Calculations on Ta3Zr5 [P4/mmm] (lattice parameters set to Ta3Nb5 values) with LDA (VWN) yield a DOS near EF (about ±0.2 eV) of 1.555 states/eV per atom.